Simulation summary

According to DFT-r2SCAN, CoRuGaAl [F-43m, cubic] has a Ga 4p orbital occupancy per atom of 2.2, a mean energy of the filled gallium 4p states measured from the Fermi level of -4.20 eV, an Al 3p orbital occupancy per atom of 2.1 and a mean energy of the filled aluminum 3p states measured from the Fermi level of -4.18 eV.

At the DFT-r2SCAN level, TaNb2Se4 [C2/m, monoclinic] shows an elastic modulus c46 of 16.9 GPa.

According to DFT-r2SCAN, Pb2BiSbO8 [Cmmm, orthorhombic] has a VB1–VB2 splitting of 1.64 eV.

According to DFT-r2SCAN, Na2ZnB6O11 [C2/c, monoclinic] has a VB1–VB2 splitting of 0.00 eV.

At the DFT-r2SCAN level, RhPt4In [C2/m, monoclinic] shows an elastic modulus c11 of 331 GPa, an elastic modulus c12 of 208 GPa, an elastic modulus c13 of 168 GPa, an elastic modulus c22 of 309 GPa, an elastic modulus c23 of 187 GPa and an elastic modulus c33 of 336 GPa.

According to DFT-r2SCAN, Zr4C2SbSe [P-6m2, hexagonal] has an elastic modulus c11 of 222 GPa, an elastic modulus c12 of 121 GPa, an elastic modulus c13 of 102 GPa, an elastic modulus c33 of 268 GPa and an elastic modulus c44 of 116 GPa.

According to r²SCAN+rVV10, LiTl3S2 [C2/m] has an electron effective mass m* of 0.52 m0.

According to DFT-r2SCAN, Ca2NiIr3Sn4 [P-4m2, tetragonal] has an average Bader volume of Ca of 14.4 Å³, an average Bader volume of Ni of 16.7 Å³, an average Bader volume of Ir of 27.7 Å³ and an average Bader volume of Sn of 20.9 Å³.

According to DFT-r2SCAN, CrRh3Pt12 [P4/mmm] has an average Bader volume of Cr of 9.4 Å³, an average Bader volume of Rh of 13.4 Å³ and an average Bader volume of Pt of 15.7 Å³.

At the DFT-r2SCAN level, Sc6Si2Te3Se [C2/m, monoclinic] shows a Sc 3d PDOS at EF (states/eV/Sc atom) of 0.70, a Si 3p PDOS at EF (states/eV/Si atom) of 0.072, a Te 5s PDOS at EF (states/eV/Te atom) of 0.002, a Te 5p PDOS at EF (states/eV/Te atom) of 0.068 and a Se 4p PDOS at EF (states/eV/Se atom) of 0.042.

According to DFT-r2SCAN, LaPtGa2Al4 [P4/mmm] has a La 5d PDOS at EF (states/eV/La atom) of 0.27, a La 4f PDOS at EF (states/eV/La atom) of 0.13, a Pt 5d PDOS at EF (states/eV/Pt atom) of 0.044, a Ga 4s PDOS at EF (states/eV/Ga atom) of 0.024, a Ga 4p PDOS at EF (states/eV/Ga atom) of 0.20 and an Al 3p PDOS at EF (states/eV/Al atom) of 0.17.

At the r²SCAN+U level, La3NpO7 [P-1, triclinic] shows a volume per atom of 16.2 Å^3/atom.